Computed values

cubic zinc-blende GaN with Ge substituted on 12.5% of the cation sites and 4.17% of the cation sites left vacant for charge compensation, σ = 0, single SQS configuration, Ga40Ge6N48 | r2SCAN+rVV10 (remark: not checked against measurements) | energy relative to the wurtzite phase: 17.7 meV per formula unit
calcium and hafnium co-doped GaN, rocksalt phase, at 25% and 25% of the cation sites, respectively, σ = 0, single SQS configuration, Ga24Ca12Hf12N48 | r2SCAN+rVV10 (remark: this method missed its lab check) | energy relative to the wurtzite phase: 123.6 meV per formula unit
zinc blende AlN with Er on 4.17% of the cation sites, stress-free, one quasi-random Al46Er2N48 cell | r2SCAN+rVV10 (remark: not checked against measurements) | energy relative to the wurtzite phase: 55.0 meV per formula unit
B1-phase ZnO with Mg occupying 4.17% of cation sites, σ = 0, single SQS configuration, Zn46Mg2O48 | HSE06 on r2SCAN+rVV10 geometries (remark: the same calculation in r2SCAN+rVV10 missed its lab check) | energy relative to the wurtzite phase: 245.4 meV per formula unit
layered hexagonal (held flat) Zn0.67Mg0.33O with Be on 8.33% of the cation sites, stress-free, one quasi-random Zn28Mg16Be4O48 cell | HSE06 on r2SCAN+rVV10 geometries (remark: not checked against measurements) | energy relative to the wurtzite phase: 92.5 meV per formula unit
zinc-blende-type ZnO alloyed with Cd at a cation fraction of 33.3%, σ = 0, single SQS configuration, Zn32Cd16O48 | PBEsol (remark: not checked against measurements) | energy relative to the wurtzite phase: 13.0 meV per formula unit
zinc blende Al0.75Sc0.25N with substitutional O on 6.25% of anions, charge-compensated by cation vacancies on 2.08% of the cation sublattice, σ = 0, single SQS configuration, Al35Sc12N45O3 | r2SCAN+rVV10 (remark: not checked against measurements) | energy relative to the wurtzite phase: 115.3 meV per formula unit
layered hexagonal (held flat) AlN with Sc on 8.33% of the cation sites, stress-free, one quasi-random Al44Sc4N48 cell | PBEsol (remark: not checked against measurements) | energy relative to the wurtzite phase: 138.6 meV per formula unit
layered hexagonal phase of AlN with an erbium cation fraction of 8.33%, constrained to stay flat, σ = 0, single SQS configuration, Al44Er4N48 | HSE06 on r2SCAN+rVV10 geometries (remark: not checked against measurements) | energy relative to the wurtzite phase: 212.0 meV per formula unit
Ca-doped rocksalt AlN with 18.8% cation substitution and charge-compensating vacancies on 6.25% of the nitrogen sites, σ = 0, single SQS configuration, Al39Ca9N45 | r2SCAN (remark: the same calculation in r2SCAN+rVV10 missed its lab check) | energy relative to the wurtzite phase: 288.7 meV per formula unit
zinc blende Ga0.75Sc0.25N with Y on 4.17% of the cation sites, stress-free, one quasi-random Ga34Sc12Y2N48 cell | HSE06 on r2SCAN+rVV10 geometries (remark: not checked against measurements) | energy relative to the wurtzite phase: 68.9 meV per formula unit
rock salt GaN with Er on 50% of the cation sites, stress-free, one quasi-random Ga24Er24N48 cell | PBEsol (remark: the same calculation in r2SCAN+rVV10 missed its lab check) | energy relative to the wurtzite phase: 217.4 meV per formula unit
zinc-blende-type ZnO alloyed with Ca at a cation fraction of 4.17%, σ = 0, single SQS configuration, Zn46Ca2O48 | HSE06 on r2SCAN+rVV10 geometries (remark: not checked against measurements) | energy relative to the wurtzite phase: 25.3 meV per formula unit
rock salt Al0.83Sc0.17N with O on 6.25% of the anion sites and compensating vacancies on 2.08% of the cation sites, stress-free, one quasi-random Al39Sc8N45O3 cell | LDA (remark: the same calculation in r2SCAN+rVV10 missed its lab check) | energy relative to the wurtzite phase: 83.9 meV per formula unit
sodium and aluminum co-doped ZnO, rocksalt phase, at 16.7% and 16.7% of the cation sites, respectively, σ = 0, single SQS configuration, Zn32Na8Al8O48 | HSE06 on r2SCAN+rVV10 geometries (remark: the same calculation in r2SCAN+rVV10 missed its lab check) | energy relative to the wurtzite phase: 110.3 meV per formula unit
sphalerite-structure AlN:(Ca,Ti) with 8.33 at.% Ca and 8.33 at.% Ti relative to all cations, σ = 0, single SQS configuration, Al40Ca4Ti4N48 | r2SCAN+rVV10 (remark: not checked against measurements) | energy relative to the wurtzite phase: 51.7 meV per formula unit
zinc-blende-type Al0.75Sc0.25N alloyed with B at a cation fraction of 8.33%, σ = 0, single SQS configuration, Al32Sc12B4N48 | LDA (remark: not checked against measurements) | energy relative to the wurtzite phase: 87.4 meV per formula unit
zinc blende GaN with Ge on 6.25% of the cation sites and compensating vacancies on 2.08% of the cation sites, stress-free, one quasi-random Ga44Ge3N48 cell | HSE06 on r2SCAN+rVV10 geometries (remark: not checked against measurements) | energy relative to the wurtzite phase: 23.4 meV per formula unit
layered hexagonal AlN alloyed with Zn and Ta (4.17% and 2.08% of the cation sublattice, respectively), flat layers imposed, σ = 0, single SQS configuration, Al45Zn2TaN48 | PBEsol (remark: not checked against measurements) | energy relative to the wurtzite phase: 176.1 meV per formula unit
calcium and zirconium co-doped AlN, rocksalt phase, at 12.5% and 12.5% of the cation sites, respectively, σ = 0, single SQS configuration, Al36Ca6Zr6N48 | HSE06 on r2SCAN+rVV10 geometries (remark: the same calculation in r2SCAN+rVV10 missed its lab check) | energy relative to the wurtzite phase: 258.6 meV per formula unit
rock-salt GaN with 6.25% Si substitution and 2.08% compensating cation vacancies (both per cation site), σ = 0, single SQS configuration, Ga44Si3N48 | PBEsol (remark: the same calculation in r2SCAN+rVV10 missed its lab check) | energy relative to the wurtzite phase: 791.7 meV per formula unit
zinc blende AlN with Zn on 2.08% of the cation sites and O on 2.08% of the anion sites, stress-free, one quasi-random Al47ZnN47O cell | r2SCAN (remark: not checked against measurements) | energy relative to the wurtzite phase: 46.8 meV per formula unit
layered hexagonal (held flat) Zn0.67Mg0.33O with Be on 16.7% of the cation sites, stress-free, one quasi-random Zn24Mg16Be8O48 cell | HSE06 on r2SCAN+rVV10 geometries (remark: not checked against measurements) | energy relative to the wurtzite phase: 112.0 meV per formula unit
B1-phase AlN with Sc occupying 41.7% of cation sites, σ = 0, single SQS configuration, Al28Sc20N48 | r2SCAN+rVV10 (remark: this method missed its lab check) | energy relative to the wurtzite phase: 81.0 meV per formula unit